Computed values

crystal  case  theory  remark  Lu 4d XPS chemical shift vs. Lu on the Hf site (q = -1) [eV]
baddeleyite-type HfO2  Lu-for-Hf substitution adjacent to a Si-for-Hf substitution, charge -1, atom: Lu with 7 O at 2.12 to 2.32 Å, part of the defect  HSE06 ΔSCF on r²SCAN geometries  such values missed their lab check, which had only other elements  0.43